formula & system & theory & remark & result \\
\hline
shorted FeCAP made of (001)-oriented Pca21 Hf0.5Zr0.5O2 and (111)-oriented, titanium-terminated TiN electrodes & 8 cation planes thick, ordered alloy, rock-salt TiN strained to fit the film, abrupt single-domain model, polarization counted from cubic fluorite, with 1/2 O removed and 1/2 N added for each outermost cation at its top interface, polarized toward the top interface & LDA on r²SCAN+rVV10 geometries & not checked against measurements; the film became distorted at an interface; the reference film became distorted at an interface; includes any change in the interface's reconstruction & energy change from the stoichiometric interface (relative to O2 and N2 at 0 K, uncorrected) 1.87 eV per O replaced \\
a shorted capacitor of polar (Pca21) ZrO2 (001) between Ti-ended TiN(111) electrodes & 8 cation planes thick, rock-salt TiN strained to fit the film, abrupt single-domain model, polarization counted from cubic fluorite, with 1/2 O removed and 1/2 F added for each outermost cation at its top interface, polarized away from the top interface & RPBE on r²SCAN+rVV10 geometries & not checked against measurements; includes any change in the interface's reconstruction & energy change from the stoichiometric interface (relative to O2 and F2 at 0 K, uncorrected) 0.84 eV per O replaced \\